First-principles data

Si vacancy close to the Si(001)/SiO₂ interface in model no. 3, 4.8 Å from interface 2 into the Si, bonded to 4 Si atoms
functional: HSE
remark: one site in one model; a nearby site is lower; a lower state of another sort isn't counted; not converged with the cell's size; this method missed its lab check
ε(+1/0) − E_VBM, Si: 0.02 eV
trap level depth Ec − Et for the +1/0 transition, relative to Ec of silicon: 1.10 eV
+1/0 trap level above the valence band edge of amorphous SiO₂: 4.18 eV
CTL (+1/0) depth below the a-SiO₂ CBM: 3.29 eV

•Si≡Si2O dangling-bond center close to the interface in HfO₂/nitrided SiO₂/Si(001), d = 0.4 Å into Si, interface 4: lower Si(001)/SiO₂
functional: TASK
remark: one site in one model; the same calculation in HSE06 failed its lab check
ε(0/-1) − E_VBM, Si: 0.84 eV